Computed values

- orthorhombic H2I3 (Fdd2, No. 43), S at the I position (site 1 of 2), sublattice concentration 1/18: optPBE-vdW (remark: doubtful: it includes the strain energy of another functional's geometry) substitution energy 1.0 eV
- monoclinic ordered K0.5Rb1.5TeBr4I2 (Pm, No. 6): PBEsol directionally averaged hole effective mass (harmonic mean) 1.032 m0, E_mix (ref. K2TeBr4I2 and Rb2TeBr4I2, both C2/m) 0.847 meV per atom
- tetragonal intermetallic Nb5Ir4Pd(101) surface (P4/mmm, No. 123), 11.2 Å thick film: HSE06 work function 4.0 eV
- tetragonal intermetallic LaIn2Sn (P4/mmm, No. 123), Zn at the In position, sublattice concentration 1/16: r2SCAN D(E) averaged from about 0.4 eV below to about 0.4 eV above E_F 0.479 states/eV per atom
- monoclinic intermetallic SrCaAg(110) surface (C2/m, No. 12), 12.1 Å thick film: HISS D(E) averaged from about 0.2 eV below to about 0.2 eV above E_F 0.657 states/eV per atom
- Hf3ZrCo2 (Pmc21): PBEsol bulk elastic modulus 140 GPa
- orthorhombic ordered CdS0.6Se0.4 (Immm, No. 71), neutral vacant S site (site 2 of 2), simulation box of 30 atoms: r2SCAN-L computed gap between the highest occupied and lowest unoccupied levels 0.000 eV
- Pt3Si (Pnma), (001) surface, 13.8 Å film: BEEF-vdW work function 5.3 eV
- tetragonal lithium silver aluminum selenide (LiAgAl2Se4) (I-42m, No. 121): HSE06 computed largest energy gap near the Fermi level 2.559 eV, computed gap between the highest occupied and lowest unoccupied levels 2.559 eV
- tetragonal barium copper germanide (BaCuGe3) (I4mm, No. 107), (100)-oriented surface, 4.5 Å thick film: HSE12s+SOC work function 3.7 eV
- orthorhombic zirconium copper phosphide (Zr3CuP) (Cmcm, No. 63): r2SCAN atomic volume 20 A^3/atom
- rhombohedral intermetallic AgAl7 (R-3m, No. 166), neutral interstitial Al, 32-atom supercell, Ag-rich conditions: r2SCAN (remark: doubtful) defect formation enthalpy ΔH_f 3.9 eV
- strontium manganese silicide (SrMnSi), (100)-oriented film, ~10 Å thick, indexed on the ordered crystal's axes, outermost Sr replaced by La: PBEsol (remark: doubtful) magnetic moment per atom 0.3 μB per atom
- tetragonal intermetallic NiIn5 (I4/mcm, No. 140), neutral vacant Ni site, 24-atom supercell, In-rich conditions: r2SCAN defect formation enthalpy ΔH_f 0.3 eV
- baddeleyite-type TiO2 (P2_1/c, No. 14), Mn at the Ti position, sublattice concentration 1/8: HSE06 computed largest energy gap near the Fermi level 3.122 eV, computed gap between the highest occupied and lowest unoccupied levels 3.122 eV, total spin moment per cell 3 μ_B, maximum spin magnetic moment on a single atom 2.729 μ_B; vs experiment: undoped TiO2 (anatase, I41/amd): band gap 3.2 eV (bulk)
- tetragonal intermetallic ZrCd(110) surface (P4/nmm, No. 129), 6.5 Å thick film: HISS (remark: doubtful: it includes the strain energy of another functional's geometry) γ_surf 1.5 J/m^2